First-principles data

r²SCAN predicts that a Zn atom (bonded to 4 O; 3.48 Å from the defect) at an O vacancy holding one H (charge -1; as H on metal; the missing O was bonded to 1 In and 3 Zn; nearest metals Zn at 1.7 Å, Zn at 1.9 Å, Zn at 2.6 Å, In at 3.1 Å and Ga at 3.3 Å) in amorphous InGaZnO4 (remark: not checked against measurements; a learned potential made the glass; metals trap two of the electrons, and in HSE06 such forms are almost never as stable as charge +1; without the cell's charged background, about 0.2 eV higher per unit of positive charge; with the core hole its sign may differ) has a Zn 1s BE shift (initial state only) vs. mean Zn BE of the defect-free film of 0.29 eV and a Zn 1s binding energy shift in the initial-state approximation, relative to the same atom without the defect of 0.08 eV. r²SCAN+rVV10 gives the etch step (*O)Si(OH)3 + H2O(g) → *OH + Si(OH)4(g) (H2O breaking the last Si-O back bond; once the site has reacted with 2 H2O) on a-SiO$_2$ with 4.1 surface OH sites per nm² (Si site with initial Si-O bond lengths of 1.61, 1.61, 1.63 and 1.65 Å, cleavage of the 1.63 Å bond, 1.45 nm² surface cell) (remark: not checked against measurements; a better way to the gas may need less; one patch of a glass that a learned potential made; one site of one small amorphous model; the surface is metastable, as it has a lower form) an E$_{des}$ of the gaseous product of 1.42 eV.